Simulation summary

r2SCAN predicts that Ga5Pr (space group Immm, no. 71) (without spin polarization) has a formation energy from the elements of -0.35 eV/atom.